First-principles data

Within SevenNet-0 (machine-learned potential), the monoclinic Ti<sub>3</sub>GaAl<sub>2</sub>(100) surface (#12) (8.4 Å slab) is found to have an E<sub>surf</sub> of 1.84 J/m^2.

Within DFT (PBEsol), the tetragonal Sc<sub>4</sub>Zr<sub>5</sub>(110) surface (#139) (6.7 Å slab) is found to have an E<sub>surf</sub> of 1.26 J/m^2.

the monoclinic Ag<sub>2</sub>Al(010) surface (#8) (4.4 Å slab) was studied in DFT (LDA) (remark: doubtful: it includes the strain energy of another functional's geometry), where its E<sub>surf</sub> equals 1.54 J/m^2.

the trigonal Nb<sub>4</sub>W<sub>2</sub>Mo<sub>3</sub>(11-20) surface (#164) (9.0 Å slab) was studied in hybrid DFT (HSE06) (remark: doubtful: it includes the strain energy of another functional's geometry), where its E<sub>surf</sub> equals 2.98 J/m^2.

the orthorhombic YScNi<sub>2</sub>Zn(010) surface (#44) (10.4 Å slab) was studied in SOGGA (remark: doubtful: it includes the strain energy of another functional's geometry), where its E<sub>surf</sub> equals 1.74 J/m^2.

the hexagonal NbRu<sub>3</sub>(0001) surface (#194) (8.7 Å slab) was studied in hybrid DFT (HSE06) (remark: doubtful: it includes the strain energy of another functional's geometry), where its E<sub>surf</sub> equals 2.30 J/m^2.

Within DFT (LDA), the hexagonal Sc<sub>6</sub>PtTe<sub>2</sub>(10-10) surface (#189) (13.4 Å slab) (remark: doubtful: it includes the strain energy of another functional's geometry) is found to have an E<sub>surf</sub> of 1.07 J/m^2.

Within DFT (PBEsol), the triclinic Sr<sub>2</sub>CrN<sub>3</sub>(001) surface (#2) (6.0 Å slab) is found to have an E<sub>surf</sub> of 0.91 J/m^2.

Within SCAN+rVV10, the orthorhombic TiRhSi(100) surface (#62) (12.4 Å slab) (remark: doubtful: it includes the strain energy of another functional's geometry) is found to have an E<sub>surf</sub> of 2.83 J/m^2.

Within r2SCAN+SOC, the (11-20) surface of LaPt2PdSi2 (P-3m1) (10.5 Å film) is found to have an E<sub>surf</sub> of 1.48 J/m^2.

the trigonal Mg<sub>2</sub>CdHgSe<sub>4</sub>(11-20) surface (#156) (4.3 Å slab) was studied in N12 (remark: doubtful: it includes the strain energy of another functional's geometry), where its E<sub>surf</sub> equals 0.21 J/m^2.

the L12 Pd<sub>3</sub>Ag(111) surface (6.8 Å slab) was studied in EAM (force field), where its E<sub>surf</sub> equals 1.35 J/m^2.

the hexagonal LaV<sub>6</sub>Sn<sub>6</sub>(10-11) surface (#191) (8.4 Å slab) was studied in hybrid DFT (HSE06) (remark: doubtful: it includes the strain energy of another functional's geometry), where its E<sub>surf</sub> equals 1.46 J/m^2.

Within MACE-MPA-0 (machine-learned potential), the (110) surface of Ag4CuIn (P4/mmm) (6.3 Å film) is found to have an E<sub>surf</sub> of 0.71 J/m^2.

the tetragonal CaPd<sub>2</sub>In<sub>7</sub>(100) surface (#139) (6.9 Å slab) was studied in DFT (r2SCAN), where its E<sub>surf</sub> equals 0.78 J/m^2.

Within BEEF-vdW, SrGaAlSe4(101) surface (P4/nbm) (d_slab = 4.8 Å) (remark: doubtful: it includes the strain energy of another functional's geometry) is found to have an E<sub>surf</sub> of 0.33 J/m^2.

The (001) surface of Ta2WGe6 (C222) (20.1 Å film) was studied in DFT (r2SCAN), where its E<sub>surf</sub> equals 1.60 J/m^2.

Within DFT (PBEsol), the rhombohedral Ba<sub>2</sub>AuP(11-20) surface (#166) (9.3 Å slab) is found to have an E<sub>surf</sub> of 0.60 J/m^2.

the tetragonal LaZnSi(110) surface (#109) (6.0 Å slab) was studied in hybrid DFT (HSE06) (remark: doubtful: it includes the strain energy of another functional's geometry), where its E<sub>surf</sub> equals 1.14 J/m^2.

Within GAM, the hexagonal YScCTe(11-20) surface (#186) (3.7 Å slab) (remark: doubtful: it includes the strain energy of another functional's geometry) is found to have an E<sub>surf</sub> of 0.46 J/m^2.

Within r2SCAN+rVV10, the orthorhombic strontium peroxide(001) surface (#71) (9.7 Å slab) is found to have an E<sub>surf</sub> of 0.87 J/m^2.

Within hybrid DFT (HSE06), the (001) surface of Na3LiWO5 (P-1) (14.1 Å film) is found to have an E<sub>surf</sub> of 0.51 J/m^2.

Within DFT (r2SCAN), the monoclinic MoRuGe<sub>4</sub>(010) surface (#11) (3.5 Å slab) is found to have an E<sub>surf</sub> of 1.37 J/m^2.

the orthorhombic nickel germanide(001) surface (#62) (8.6 Å slab) was studied in DFT (LDA) (remark: doubtful: it includes the strain energy of another functional's geometry), where its E<sub>surf</sub> equals 1.83 J/m^2.